compound, symmetry, functional, transverse speed of sound in a polycrystal [km/s], elastic Debye temperature [K]
Zn2As3Br, C2/c, LDA, 2.285, 274.0
Hg₂MgZn₃S₄Se₂, Pm, MACE-MPA-0+D3(BJ) (machine-learned potential), 1.795, 211.8
LiInSSe, I2₁2₁2₁, r2SCAN, 2.051, 235.0
LaAuOS, Cmme, r2SCAN, 2.044, 253.2
Mn₂GaB₆, R-3m, PBEsol, 4.007, 665.0
Cd₃SbClI₂, Pm, HSE12s, 1.223, 120.0
ZnCd3O8, R-3, MACE-MPA-0 (machine-learned potential), 2.464, 358.6
Rh₅PtAu₂Zn₄, I4/mmm, PET-OMAD-S (machine-learned potential), 2.123, 295.5
MgScInSi, Pmmm, HSE06, 2.757, 339.9
Be2Zn4Se2Te3S, Cm, PET-OMat-S (machine-learned potential), 2.455, 283.3
Ca₂Pd₂Si, Immm, PBEsol, 2.594, 316.4
Ru2Ge, Immm, AM05, 2.178, 304.2
SrCaSn₄Se₆, C2/m, PET-OMAD-S (machine-learned potential), 2.094, 231.4
SrCaAl4O8, Pm, HSE06, 4.775, 717.2
TiAlNb₂O₈, C222, MACE-MPA-0 (machine-learned potential), 3.383, 490.7
C₂V₃Mo, P-3m1, PBEsol, 4.526, 673.1